Calculated properties

(11-20)-oriented trigonal Ti$_4$Al$_2$CN surface (P-3m1), 4.5 Å film by DFT (PBE) => mean density of states in a window of roughly ±0.2 eV centred on E$_F$ 0.793 states/eV per atom
trigonal VSSe (P3m1), sheet, 3 layers by DFT-LDA => mean density of states in a window of roughly ±0.2 eV centred on E$_F$ 0.749 states/eV per atom
(11-20)-oriented WC-type niobium nitride surface, 5.9 Å film by RPBE => mean density of states in a window of roughly ±0.2 eV centred on E$_F$ 0.612 states/eV per atom
BaZrTe6 (Amm2), sheet, 1 layer by DFT-LDA => mean density of states in a window of roughly ±0.2 eV centred on E$_F$ 0.419 states/eV per atom